Q: What does rev-vdW-DF2 give for CH₃O(ads) on Ir(211) with an initial acetylacetonate coverage of 1.6 per nm² (1.82 nm² cell, acac: acetylacetonate) (remark: the layer has a lower arrangement that the search missed; the search may have missed a lower arrangement of the layer)?
A: The net Bader charge on the adsorbate is -0.41 e, the work function change on adsorption is -0.10 eV and the highest harmonic wavenumber of the adsorbate is 3000 cm-1.

Task: estimate the rev-vdW-DF2 result for (CH3)2NNH2 adsorbed on Mo(110) precovered with 2.3 acac per nm² (1.75 nm² cell, acac: acetylacetonate) (remark: the layer has a lower arrangement that the search missed).
Answer: net Bader charge on the adsorbate 0.08 e, work function change on adsorption -0.41 eV and highest harmonic wavenumber of the adsorbate 3282 cm-1

Q: What does rev-vdW-DF2 give for cyclo-CCHCHCHCH adsorbed on Rh(100)?
A: The net Bader charge on the adsorbate is -0.26 e, the work function change on adsorption (one adsorbate per 1.16 nm²) is -0.58 eV and the highest harmonic wavenumber of the adsorbate is 3107 cm-1.